At the r²SCAN+rVV10 level, SrAu₂O₄ in I4₁/a shows a modulus of elasticity in shear of 46 GPa and an E of 121 GPa. According to r²SCAN+U+rVV10, RbFeMo2O8 in P-3 has a calculated minimum direct band gap of 3.03 eV. At the r²SCAN+rVV10 level, PbGe(BO₃)₂ in R3̄ shows a calculated density of 6.05 g/cc, a decomposition energy ΔEd (compound minus competing phases) of 34 meV per atom and an atomisation energy per atom of 5.85 eV atom⁻¹. At the DFT (PBEsol) level, a (100)-oriented CaPd₂Ag surface in I4/mmm shows an E_vac − EF of 3.81 eV. According to DD-r²SCANH with spin-orbit coupling, La₂Si₃O₉ in P6₃/m has a minimum direct energy gap less the fundamental gap with the dielectric-dependent hybrid DD-r²SCANH of 0.25 eV. At the r²SCAN+rVV10 level, NiGa₁₁Se₃₀ in P1 shows a modulus of elasticity in shear of 15 GPa and an E of 36 GPa. At the DFT (r2SCAN) level, a (211)-oriented BaHg surface in Pm3̄m shows an E_vac − EF of 2.39 eV. According to hybrid DFT (HSE06), V_O (q = 0) in Li₂ZnGeO₄ in Pc (O-rich limit) has a ΔEf of 4.05 eV. According to DD-r²SCANH with spin-orbit coupling, LiPa₃O₈ in Pm3̄m has a calculated bandgap of 4.43 eV. At the r²SCAN+rVV10 level, Cu₂HgSiTe₂Se₂ in C2 shows a net spin moment of 0.00 μ_B/atom. At the the study of a defect (r²SCAN+rVV10, against HSE06's band edges) level, Tl_Cd in HgCd₂S₃ in Cc shows a defect formation energy at mid-gap under the most favorable growth conditions of -0.10 eV. According to DFT (r2SCAN), a (303̄1)-oriented KPd₃Hg₂ surface in P6/mmm has an E_vac − EF of 3.69 eV.